First-principles data

gas-phase dissociative electron attachment e⁻ + La(NH2)(NEtMe)2 → La(NEtMe)2 + NH2⁻ by r2SCAN-D4//ωB97X-D3(BJ) (remark: not checked against measurements) → thermochemical onset at 0 K 3.29 eV
gas-phase dissociative electron attachment e⁻ + CoCp(CO)(py) → Co(CO)(py)⁻ + Cp, py: pyridine by B2GP-PLYP-D3(BJ)//ωB97X-D3(BJ) (remark: not checked against measurements; a ground state's spin is unsure; spin-contaminated) → thermochemical onset at 0 K 1.91 eV
gas-phase dissociative ionization e⁻ + Y(NH2)(NMe2)2 → Y(NMe2)2 + NH2⁺ + 2 e⁻ by r2SCAN-D4//ωB97X-D3(BJ) (remark: not checked against measurements) → thermochemical onset at 0 K 15.01 eV
gas-phase dissociative ionization e⁻ + SiBr(NMe2)3 → SiBr(NMe2)2 + NMe2⁺ (rearranged) + 2 e⁻ by PBE0-D3(BJ)//ωB97X-D3(BJ) (remark: not checked against measurements) → thermochemical onset at 0 K 9.82 eV